DFT results

At the DFT (LDA) level, ScSb3Se2Te4 (Pm, No. 6) shows an electron effective mass of 0.26 m_0. At the DFT (PBE) level, a neutral Cl antisite on the Br site (Cl_Br) in Na3Cl2Br (P-6m2, No. 187) (24-atom simulation cell) shows a mean outward relaxation of the nearest neighbours around the defect of -0.062 angstrom and a largest displacement of a host atom of 0.062 angstrom.